Calculated properties

NbCrN (P4/nmm) was studied in RPBE, where its density of states within about 0.2 eV of the Fermi level equals 0.395 states/eV per atom.
Within vdW-DF-C09, InB3N3Sb (#25) is found to have a density of states within about 0.2 eV of the Fermi level of 0.196 states/eV per atom.
TeSbBr (#187) was studied in DFT (LDA), where its density of states within about 0.2 eV of the Fermi level equals 0.672 states/eV per atom.
Within AM05, FeRu (#166) (remark: not the ground state) is found to have a density of states within about 0.2 eV of the Fermi level of 1.360 states/eV per atom, a mean Fermi velocity of 3.758 10⁵ m/s, a spin polarisation near the Fermi level of -3.83 %, a largest spin moment on one atom of 1.514 μB and an energy relative to the P4/nmm structure of 58.73 meV/atom.
Nb4WC5 (#166) (keeping the Zr4WC5 lattice) was studied in DFT-PBEsol, where its density of states within about 0.2 eV of the Fermi level equals 0.500 states/eV per atom.
Within DFT-PBE, Li3Cr2Zn3 (#99) is found to have a density of states within about 0.2 eV of the Fermi level of 0.513 states/eV per atom, a spin polarisation near the Fermi level of -13.73 % and a largest spin moment on one atom of 3.670 μB.
Within LAK, Co2Pd2GeSi3 (Pm) is found to have a density of states within about 0.2 eV of the Fermi level of 0.263 states/eV per atom.
CrNbN2 (#166) was studied in DFT (LDA), where its density of states within about 0.2 eV of the Fermi level equals 0.503 states/eV per atom, its mean Fermi velocity equals 5.058 10⁵ m/s, its spin polarisation near the Fermi level equals -9.79 % and its largest spin moment on one atom equals 1.701 μB.
Within DFT (LDA), Al2B2N3Sb (#160) is found to have a density of states within about 0.2 eV of the Fermi level of 0.102 states/eV per atom.
Within DFT-r2SCAN, LiZnH2 (P4/mmm) (on the lattice of AgZnH2) is found to have a density of states within about 0.2 eV of the Fermi level of 0.194 states/eV per atom and a mean Fermi velocity of 9.376 10⁵ m/s.
Within DFT-PBEsol, Cd3SeTe2 (P-3m1) is found to have a density of states within about 0.2 eV of the Fermi level of 0.348 states/eV per atom.
Within DFT-PBE, Zr2TiPdSi4 (#6) (-3.6% equibiaxial strain in (001)) is found to have a density of states within about 0.2 eV of the Fermi level of 0.521 states/eV per atom, an energy relative to the unstrained cell of 26.61 meV/atom and a mean in-plane stress, positive in tension of -7.160 GPa.